CSi₃ (P-4m2, #115), strained +2.25% in shear between [100] and [001] by GFN1-xTB (tight binding) => total DOS at the Fermi energy 0.095 states/eV per atom, total energy per atom referenced to zero strain 2.299 meV/atom, shear stress component 2.013 GPa